Computed values

r2SCAN+D3(BJ) gives SeI2 (#136) a c44 of -0.72 GPa.

rVV10 gives SbBN2 (C2/m) (+1.2% biaxial strain in the (100) plane) a maximum first-shell Sb–neighbour separation r_max of 2.133 angstrom and a strain component in the direction normal to (100) of -0.833 %.

DFT (PBEsol) gives InGa2Sb3 (#8) a volume per atom of 30.6 A^3/atom.

DFT (PBEsol) predicts that Ge5Si7 (#156) (-2% uniaxial strain along [1-100]) has a volume per atom of 21.0 A^3/atom.

DFT (PBEsol) predicts that ZnS (#156) has a hole effective mass (harmonic mean over directions) of 0.387 m0. As measured, ZnS (phase not stated) has a hole mass of 0.59 m_e.

PET-OMat-S (machine-learned potential) gives GaAl2Sb3 (Imm2) a volume per atom of 30.2 A^3/atom.

MACE-MPA-0 (machine-learned potential) predicts that Hf2NbCr2N5 (#160) (-2% biaxial strain in the (0001) plane) has a volume per atom of 10.2 A^3/atom.

EAM (force field) gives W4Mo3 (#42) (-1.5% biaxial strain in the (001) plane, other dimensions held) a strain energy E_s of 15.80 meV/atom and an average in-plane normal stress (+ tensile, − compressive) of -11.06 GPa.

DFT (PBE) predicts that a two-dimensional structure of MoSeTe (remark: doubtful) has a VBM depth below vacuum of 5.50 eV.

DFT (PBEsol) gives dolomite CaMgC2O6 (remark: doubtful) a hole effective mass (harmonic mean over directions) of 3.887 m0.

r2SCAN meta-GGA predicts that Pb2MgSeTe2 (#107) has a volume per atom of 30.4 A^3/atom.

DFT (PBE) gives WTiO4 (#65) (+2% uniaxial strain along [010]) an a-axis length of 6.692 angstrom, a lattice parameter b of 7.064 angstrom, a c of 2.853 angstrom, a ρ of 7.281 g/cc, an average nearest-neighbor distance ⟨d_NN⟩ of 1.998 angstrom and a shortest center-to-vertex distance in the O coordination polyhedron of 1.974 angstrom.